DFT results

Compound & Symmetry & System & Functional & Result \\
\hline
(10$\bar{1}$0) BaY$_3$Ru surface & P6$_3$/mmc & 20.2 Å film & PBEsol & density of states N(E) averaged over approximately E$_F$ ± 0.2 eV 1.092 states/eV per atom \\
(101) Cs$_2$SCl$_4$Br$_2$ surface & I4/mmm & 11.9 Å film & PET-OMat-S (machine-learned potential) & surface formation energy 0.04 J/m2 \\